interstitial H near the interface of HfO2 on GaAs(110) (1.7 Å into the amorphous HfO2 from interface 2, the lower (110) face of GaAs against HfO2, bonded to 1 O at charge +1, bonded to 1 Ga + 1 Hf at charge -1) was studied in r2SCAN meta-GGA (remark: one site in one model; one charge is only metastable; the H stays a proton, with its electrons on the stack's own atoms; the same calculation in HSE06 missed its lab check), where its ε(+1/0) − E_VBM, GaAs equals 1.27 eV.
an O vacancy near the Al2O3/As-terminated GaAs(001) interface (2.5 Å into amorphous Al2O3 from interface 1, the upper As-terminated GaAs(001) face against Al2O3, site bonded to 3 Al) was studied in TASK (remark: one site in one model; one charge is only metastable; a lower structure may be missing; the same calculation in HSE06 missed its lab check), where its ε(+2/+1) − E_VBM, GaAs equals -0.62 eV and its ε(+2/0) − E_VBM, GaAs equals -0.76 eV.